Computed values

According to HSE06 hybrid DFT, La2Ni2Zn in C2/m has a computed band gap of 0.00 eV.
According to r2SCAN meta-GGA, In2GaTe2Se in P-3m1 (+1.5% biaxial strain parallel to (11-20)) has a lattice constant a of 4.268 Å, a lattice constant c of 10.53 Å, a density of 6.429 g/cm³, a mean distance to the nearest neighbour of 2.971 Å, a shortest distance from In to its first shell of neighbours of 2.957 Å and a longest distance from In to its first shell of neighbours of 3.072 Å.
At the PET-OMat-S (machine-learned potential) level, TiNb5 in P-6m2 (remark: doubtful: the cell and its end members may not have kept one structure) shows an energy of mixing from Ti and Nb in the P6/mmm structure of 6.317 meV/atom.
At the PET-OMat-S (machine-learned potential) level, Ta2Mn in I4/mmm shows a shear modulus (Hill average) of 91.64 GPa, a Young's modulus (Hill average) of 240.9 GPa, an elastic constant C11 of 358.7 GPa, an elastic constant C12 of 137.8 GPa, an elastic constant C13 of 160.3 GPa and an elastic constant C33 of 311.6 GPa.